an optimally tuned hybrid with spin-orbit coupling run on Al4Cd4LiNa3P8 (P1, no. 1) finished: computed energy band gap = 2.41 eV
DD-r²SCANH run on KF (P63/mmc, no. 194) finished: computed energy band gap = 12.20 eV [measured: KF (rocksalt, Fm-3m): band gap 10.7 eV]
G0W0 with spin-orbit coupling run on Al8ZnAs6Se4 (C222, no. 21) finished: computed energy band gap = 2.73 eV
DFT-r2SCAN run on Lu2SrO4 (Pnma, no. 62) finished: computed energy band gap = 4.07 eV